LDA gives hexagonal WSeTe in P-6m2 a hole mass (harmonic mean over directions) of 0.572 m_e.
PBEsol gives orthorhombic ordered Hf0.25Ti0.75O2 in Cmmm a hole mass (harmonic mean over directions) of 2.686 m_e.